Compound & Symmetry & System & Functional & Remark & Surface formation energy [J m-2] \\
\hline
(101) URuSi surface & Pnma & - & r2SCAN meta-GGA & - & 1.46 \\
(110) ScPt2Si surface & Cmcm & - & r²SCAN+rVV10 & - & 2.11 \\
(110) chalcopyrite CaGeN2 surface & - & - & r²SCAN+rVV10 & - & 1.66 \\
(001) Ga4GeBi2Te surface & I-42m & - & r²SCAN+rVV10 & - & 0.68 \\
(201) As2S3 surface & Pnma & - & r²SCAN+rVV10 & - & 0.25 \\
Cu2HgGeSe2S2 & C2 & (101) surface & r2SCAN meta-GGA & - & 0.41 \\
(111) Cs3LuI6 surface & C2 & - & r²SCAN+rVV10 & perhaps lowered by a distortion & 0.19 \\
(102) Sc2Hf3Ge4 surface & P21/c & - & r2SCAN meta-GGA & - & 1.67 \\
(211) Rh4Zn3Sb surface & Im-3m & - & r2SCAN meta-GGA & - & 1.79 \\
(110) Heusler Ni2MnGe surface & - & - & r2SCAN meta-GGA & - & 1.38 \\
(100) NaCl-type MgTe surface & - & - & r2SCAN meta-GGA & - & 0.28 \\
(100) BaCuSiTe3 surface & Pc & - & r2SCAN meta-GGA & - & 0.32 \\
CaPdSn2 & Cmcm & (010) surface & r2SCAN meta-GGA & - & 0.62 \\
(10-1) Ti11O14 surface & C2/m & - & r2SCAN meta-GGA & - & 1.11 \\
(210) Cu2Ga2Te3S surface & C2 & - & r²SCAN+rVV10 & - & 0.55 \\
(10-14) Fe7Co surface & R-3m & - & r2SCAN meta-GGA & - & 2.55 \\
Fe2CoAl & F-43m & (100) surface & r2SCAN meta-GGA & - & 2.33 \\
Na3Ag3Ga8 & Immm & (010) surface & r2SCAN meta-GGA & - & 0.67 \\
(0001) Ni2Ge surface & P63/mmc & spin polarization neglected & r2SCAN meta-GGA & - & 1.47 \\
YbBr2 & Pnnm & (101) surface & r2SCAN meta-GGA & may be polar & 1.16 \\
(103) Fe3CoAl4 surface & P4/mmm & - & r2SCAN meta-GGA & - & 2.24 \\
(0001) CaNi2Zn3 surface & P6/mmm & spin polarization neglected & r2SCAN meta-GGA & - & 1.39 \\
Y3GaS6 & R3 & (0001) surface & r2SCAN meta-GGA & - & 0.16 \\
(311) Ti6Ga2O surface & Fm-3m & - & r2SCAN meta-GGA & - & 2.21 \\